DFT results

Y2NiZnO6 [R-3] was studied in PBEsol+DMFT, where its largest lasting moment of a d shell in the paramagnet equals 0.034 μB and its largest instantaneous moment of a d shell equals 1.183 μB.

Within hybrid DFT (HSE06), cubic ScNiSn [#216] is found to have a density of states within about 0.2 eV of the Fermi level of 0.732 states/eV per atom and a mean Fermi velocity of 4.294 10⁵ m/s.

Zr at the Ta position (next to 4 Ta and 4 W) in rhombohedral Ta4W3 [#166] (1 of 16 replaced) was studied in DFT (r2SCAN), where its lattice constant a equals 4.583 Å, its lattice constant c equals 19.68 Å, its mean distance from the doped site to its 8 nearest neighbours equals 2.846 Å and its change in volume per atom equals 0.755 %.

cubic CoNiAs(110) surface [#216] (7.6-Å-thick slab) was studied in vdW-DF3-opt1, where its density of states within about 0.2 eV of the Fermi level equals 0.881 states/eV per atom.

Within DFT (r2SCAN), rhombohedral ordered Sc0.5Ga0.5N(10-10) surface [#166] (3.6-Å-thick slab) is found to have an electron affinity of 3.30 eV.

rhombohedral ordered Mg0.5Hg0.5I(11-20) surface [#166] (10.2-Å-thick slab) was studied in AM05 (remark: doubtful: it includes the strain energy of another functional's geometry), where its surface energy equals 0.12 J/m2.

Within PET-OMAD-S (machine-learned potential), orthorhombic Li2BaP2 [#69] is found to have a volume of 19.3 Å³/atom.

Within DFT (PBEsol), a (100) film of Ru4Ir4Co (about 8 Å thick (on the ordered crystal's own axes), with Cu for the outermost Ir) is found to have a net moment of 0.12 μB/atom.

monoclinic ordered AgInTe1.5S0.5 [#5] was studied in PET-MAD-S 1.6 (machine-learned potential), where its volume equals 31.3 Å³/atom.

hexagonal V7PbAl4C4 [#187] (intermediate pair) was studied in DFT (PBEsol), where its density of states within about 0.4 eV of the Fermi level equals 0.620 states/eV per atom.

Within DFT (r2SCAN), monoclinic ZrSn2S5Se [#8] (remark: doubtful) is found to have a hole mass (harmonic mean over directions) of 0.414 m_e.

A (001)-oriented surface of tetragonal CdAs2 (cadmium diarsenide) [#92] (15.4-Å-thick slab) was studied in hybrid DFT (HSE06), where its calculated smallest direct gap equals 1.897 eV.

A (10-11)-oriented surface of rhombohedral MgZrO3 (magnesium zirconate) [#148] (8.8-Å-thick slab) was studied in EV93, where its ionization energy equals 5.85 eV.

Within vdW-DF3-opt2, trigonal Y2ZrN3 [#164] is found to have a calculated band gap of 0.00 eV.

Within HISS, the (100) surface of Cs2MnF2Cl4 [I4/mmm] (10.3 Å film) is found to have a largest spin moment on one atom of 2.913 μB.

hexagonal HfAuIn(11-20) surface [#187] (7.0-Å-thick slab) was studied in hybrid DFT (HSE06), where its work function equals 4.33 eV.

Within hybrid DFT (HSE06), the (100) surface of K3VO4 [I-42m] (5.6 Å film) is found to have a calculated smallest direct gap of 3.857 eV.

Fe at the Co position (site 1 of 2) in Co3B2O6 kotoite (1 of 12 replaced) was studied in hybrid DFT (HSE06) (remark: not the ground state), where its lattice constant a equals 4.529 Å, its lattice constant b equals 5.498 Å, its lattice constant c equals 8.432 Å, its mean distance from the doped site to its 6 nearest neighbours equals 2.137 Å and its change in volume per atom equals 0.437 %.

Within hybrid DFT (HSE06), the (010) surface of Ge3Si [Pmm2] (6.5 Å film, hydrogen-capped) is found to have an electron affinity of 3.36 eV.

Within DFT (PBEsol), orthorhombic In2BiTe [#63] is found to have a volume of 32.2 Å³/atom.

tetragonal Ag2CuSbTe4 [#121] was studied in hybrid DFT (HSE06), where its calculated band gap equals 0.00 eV.

Within DFT (r2SCAN), a neutral vacancy on the Li sublattice in monoclinic LiHSe (lithium hydrogen selenide) [#9] (72-atom supercell, elemental reference states) (remark: doubtful: it includes the strain energy of another functional's geometry) is found to have a defect formation energy of 3.80 eV.

rhombohedral LaTlSe2 [#166] was studied in DFT (LDA), where its calculated widest gap near the Fermi level equals 1.419 eV and its calculated gap between filled and empty levels equals 1.419 eV.

Within DFT (r2SCAN), In substituting for Pt in PtS [P42/mmc] (1 in 16) is found to have a substitution energy of 0.24 eV.

Within DFT (r2SCAN), the (10-10) surface of Sr6RhSb2 [P-62m] (7.5 Å film) is found to have a surface energy of 0.48 J/m2.

Within DFT (r2SCAN), tetragonal Ba2NiO4 [#139] is found to have a lattice constant a of 3.946 Å and a lattice constant c of 13.04 Å.

Within HISS, orthorhombic CsK2Br3 [#71] is found to have a calculated smallest direct gap of 5.922 eV.

Within TM, hexagonal SrIn5(11-20) surface [#191] (10.3-Å-thick slab) is found to have a calculated band gap of 0.00 eV.

A neutral Se vacancy (site 2 of 2) in Cd7S4Se2Te [R3m] (42-atom cell, from the pure elements) was studied in DFT (PBEsol), where its defect formation energy equals 2.68 eV.

Within DFT (r2SCAN), Gd substituting for La in MgLa2GeO6 [R-3] (1 in 6) is found to have a net spin moment of the cell of 7 μB and a largest spin moment on one atom of 6.761 μB.

Within EAM (force field), orthorhombic Ti2W10AlCu3 [#42] is found to have a transverse speed of sound in a polycrystal of 2.662 km/s and an elastic Debye temperature of 351.5 K.

Within DFT (r2SCAN), hexagonal YPdAs(11-20) surface [#186] (4.3-Å-thick slab) is found to have a surface energy of 1.15 J/m2.